Calculations on TiNb4C4 (001) [I4/m, tetragonal] (6.7 Å film) with LDA (remark: doubtful) yield a DOS within ~0.2 eV of EF of 0.383 states/eV per atom. Calculations on Ta2Nb2Mn (001) [I4/mmm, tetragonal] (8.1 Å film) with vdW-DF-cx yield a DOS within ~0.2 eV of EF of 1.453 states/eV per atom. Calculations on ZrAu3 (100) [Pmmn, orthorhombic] (12.0 Å film) with mBEEF yield a DOS within ~0.2 eV of EF of 0.578 states/eV per atom. With PBEsol, we obtain for a (110) film of ScPt (about 14 Å thick) a DOS within ~0.2 eV of EF of 0.618 states/eV per atom. With WC, we obtain for MgZrPdZn (110) [F-43m, cubic] (18.3 Å film) a DOS within ~0.2 eV of EF of 0.547 states/eV per atom. Calculations on VW [Fd-3m, cubic] with HISS yield a DOS within ~0.2 eV of EF of 0.803 states/eV per atom and an average band velocity magnitude at EF of 5.755 10⁵ m/s. With LDA, we obtain for BaAg [Pnma] a DOS within ~0.2 eV of EF of 0.706 states/eV per atom. Calculations on a (10-10) film of Ti3Ni3GeSi2 (about 10 Å thick (on the ordered crystal's own axes), with Sn for the outermost Si) with PBEsol yield a DOS within ~0.2 eV of EF of 0.923 states/eV per atom. Calculations on a (100) film of V2MnPd8 (about 13 Å thick (on the ordered crystal's own axes), with Au for the outermost Pd) with PBEsol (remark: doubtful) yield a DOS within ~0.2 eV of EF of 1.036 states/eV per atom, a spin polarization near EF of 16.94 % and a maximum site-projected spin moment of 3.902 μB. With HSE06, we obtain for a (100) film of ZrAgAl (about 11 Å thick, with Pd for the outermost Ag) a DOS within ~0.2 eV of EF of 0.527 states/eV per atom. With PBEsol, we obtain for the (100) surface of TiPt4 [Imma] (7.9 Å film) a DOS within ~0.2 eV of EF of 0.803 states/eV per atom. Calculations on La4YIn5 [P4/mmm] with PBEsol yield a DOS within ~0.2 eV of EF of 0.597 states/eV per atom.